DFT results

Sr2SiO4 (strontium orthosilicate) [P2_1/m] | DFT-PBEsol (remark: without LO-TO splitting) | highest zone-center phonon: 898 cm⁻¹
MoPt2-type VPt2 [Immm] | DFT-PBEsol (remark: without LO-TO splitting) | highest zone-center phonon: 234 cm⁻¹
Al3 Pd2 Y1 [P6/mmm], with the lattice vectors of YCu2Al3 | DFT (LDA) | density of states within about 0.2 eV of the Fermi level: 0.412 states/eV per atom
Pt2ZrS4Te2 [P3m1] | DFT (LDA) | density of states within about 0.2 eV of the Fermi level: 0.244 states/eV per atom
HfCuPtPd [Pmmm] | DFT-r2SCAN | electron-phonon coupling constant λ: 0.493 | electrons' mean free path at 300 K: 4.019 nm
H5 K1 Rb4 [R-3m] | r²SCAN50 | calculated band gap: 6.46 eV
In3AlSb2As2 [C2] | DFT-r2SCAN | density: 5.274 g/cm³ | mean distance to the nearest neighbour: 2.596 Å | lattice constant a: 13.84 Å | lattice constant b: 6.234 Å | lattice constant c: 6.226 Å | β of the conventional cell: 116.3 °
Cd1 Cu1 Ga1 S3 [Cm], under biaxial strain of +1.5% in the (001) plane | DFT-PBEsol | volume: 20.5 Å³ per atom
Nb1 Pd1 Pt1 Ti3 [I4/mmm] | WC+SOC | density of states within about 0.4 eV of the Fermi level: 1.188 states/eV per atom
Rh1 W4 [R-3m] | MACE-MPA-0 (machine-learned potential) (remark: without LO-TO splitting) | highest zone-center phonon: 133 cm⁻¹
Cs1 Ge1 I6 Sb1 [P312] | DFT-PBEsol (remark: doubtful) | hole mass (harmonic mean over directions): 3.478 m_e
Hf6MoW2Pd3 [Cmmm] | DFT-r2SCAN | volume: 18.1 Å³ per atom
W2GeSi3 [Amm2] | DFT (LDA) | density of states within about 0.2 eV of the Fermi level: 0.117 states/eV per atom
Cs1 Lu1 Se2 [P6_3/mmc], with the lattice vectors of CsLuS2 | DFT-r2SCAN | mean distance to the nearest neighbour: 2.923 Å | mean distance from the Se site to its 3 nearest neighbours: 2.766 Å
Au1 Hf1 Zr4 [P4/mmm] | r²SCAN+SOC | density of states within about 0.4 eV of the Fermi level: 1.056 states/eV per atom
Cu1 Ge2 Mn1 Y1 [I-4m2], ε_[110] = -0.75%, uniaxial | DFT-HSE06 | volume: 17.9 Å³ per atom